| Compound | System | Theory | d_min(C_molecule–Ru_surface) [Å] | z(Ru, precursor) − z(top heavy atom, undisturbed layer) [Å] | Adsorbate net charge from Bader analysis [e] |
|---|---|---|---|---|---|
| bare Ru(0001) | tricarbonyl(2,3-dimethylbutadiene)ruthenium adsorbed on a full inhibitor layer of aniline (bound by aniline → C6H6N* + ½ H2; 1.9 per nm²), less one molecule per cell,, 1.57 nm² cell | r²SCAN+rVV10 | 1.97 | 0.2 | -1.68 |